Simulation summary

[vdW-DF2] YbHg2 (space group P6/mmm, hexagonal), La_Yb, 1 of 12 replaced: DOS within ~0.4 eV of E_F = 0.591 states/eV per atom